First-principles data

PBE predicts that orthorhombic platinum silicide has a DOS within ~0.4 eV of E_F of 0.252 states/eV per atom. PBE+D3(BJ) gives a neutral S vacancy (site 3 of 3) in Nb2S3Se in P3m1 (24-atom cell) a DOS within ~0.4 eV of E_F of 0.580 states/eV per atom. rev-vdW-DF2 gives HfZr₃Nb₂N₆ in #187 a DOS within ~0.4 eV of E_F of 0.348 states/eV per atom. PBE gives TaWSi4 in C2/m a DOS within ~0.4 eV of E_F of 0.240 states/eV per atom. PBEsol predicts that Zr₂Al in #140 (biaxially strained by -0.8% in the (001) plane) has a DOS within ~0.4 eV of E_F of 1.075 states/eV per atom. rVV10 gives a neutral Ta monovacancy (v_Ta) in VTaC₂ in #166 (28-atom simulation cell) a DOS within ~0.4 eV of E_F of 0.385 states/eV per atom. r²SCAN predicts that a Bi substitutional on Sn (Bi_Sn) in SnSi₃Ge₄ in #156 (1-in-4 replacement) has a DOS within ~0.4 eV of E_F of 0.129 states/eV per atom. revTPSS predicts that a neutral Ti monovacancy (V_Ti) in titanium aluminide in #187 (36-atom simulation cell) has a DOS within ~0.4 eV of E_F of 1.018 states/eV per atom. PBEsol gives NbWO₄ in #187 (biaxially strained by +1.5% in the (0001) plane) (remark: doubtful) a DOS within ~0.4 eV of E_F of 0.320 states/eV per atom. PBEsol predicts that RuCo₃Si₄ in #146 (remark: doubtful) has a DOS within ~0.4 eV of E_F of 0.519 states/eV per atom and a spin polarisation near the Fermi level of -22.34 %. PBEsol gives a neutral Nb monovacancy (v_Nb) in VNbC₂ in #166 (28-atom simulation cell) a DOS within ~0.4 eV of E_F of 0.389 states/eV per atom. LDA predicts that a neutral Th vacancy in ThSiS in I4/mmm (30-atom cell) has a DOS within ~0.4 eV of E_F of 0.334 states/eV per atom.